Calculated properties

| formula | system | theory | remark | adsorption energy (negative if bound) [eV] |
|---|---|---|---|---|
| InMe3 adsorbed on Si(100)-(2×1), with one F on each dimer atom | molecular adsorbate, areal density 0.85 nm⁻² | RPBE-D3//r2SCAN+rVV10 | not checked against measurements; at best metastable, as a reacted form is lower in r2SCAN+rVV10 | -0.22 |
| Ni(CO)4(ads) on (Al,Ni)-terminated NiAl(110) with CH3(ads) already present at 5.3 nm⁻² | lateral cell area: 0.94 nm² | rev-vdW-DF2 | this method missed its lab check on clean surfaces; the layer rearranges into a lower form than its reference | -0.45 |